Computed values

formula, symmetry, case, functional, remark, result
rhombohedral Li2Si, R-3m, -, r²SCAN, -, a-axis length 4.339 angstrom; length of lattice vector c 18.45 angstrom
InScO3, P63/mmc, -, GGA-PBE, -, volume 13 Å³/atom
magnesium monoxide (MgO), -, "(0001) surface slab, about 11 Å thick", HSE06@PBE, -, computed band gap 4.9 eV
monoclinic CoPtNi2Si4, Pm, "Ga_Si (site 2 of 4), 25% Ga", r2SCAN+rVV10, -, density of states within about 0.4 eV of the Fermi energy 0.335 states/eV per atom
orthorhombic ruthenium diboride, -, "O_i^×, 24-atom cell", r²SCAN, -, maximum displacement of a host atom from its unrelaxed position 0.371 angstrom
Hf3Se2S3Te, -, sheet, PBE0@PBE, -, computed band gap 2.2 eV
WSeTe, -, "neutral Se vacancy in a sheet, 36-atom cell", GGA-PBEsol, doubtful, IP 5.3 eV
monoclinic diindium trioxide (In2O3), C2/m, "(001)-oriented surface, 19.8 Å film", GGA-PBEsol, -, specific surface energy 0.9 J/m^2
monoclinic Pb2Si3C5(100) surface, C2, 7.5 Å film, HSE06@PBE, -, computed minimum direct band gap 0.883 eV
rhombohedral InGaS3, R3c, -, SevenNet-l3i5+D3(BJ) (machine-learned potential), -, volume 20 Å³/atom
zinc-blende tin monocarbide(110) surface, -, "3.6 Å film, hydrogen-capped", SevenNet-0 (machine-learned potential), -, excess energy per unit surface area vs. the bulk and free H2 molecules -0.067 J/m^2
tetragonal Th2Al(101) surface, I4/mcm, 11.2 Å film, r²SCAN, -, ⟨dNN⟩ 3.060 angstrom; slab thickness between the outermost nuclei 9.681 angstrom; minimum interatomic distance 2.829 angstrom
monoclinic Mg5ZnO6, C2/m, "N_O (next to 5 Mg and 1 Zn), 8.33% N", GGA-PBE, -, total magnetization of the cell 0.999 μB
orthorhombic magnesium metasilicate (MgSiO3), Imm2, "Al_Si (site 1 of 2), 16.7% Al", GGA-PBE, doubtful, total magnetization of the cell 0.008 μB; highest spin moment of any atom 0.002 μB
indium monophosphide (InP), -, "(110) surface slab, about 13 Å thick, with Sb for the outermost P", GGA-PBEsol, -, computed minimum direct band gap 0.339 eV
orthorhombic IrNiGe2(100) surface, Pmn21, 7.2 Å film, PW91, -, density of states within about 0.4 eV of the Fermi energy 0.564 states/eV per atom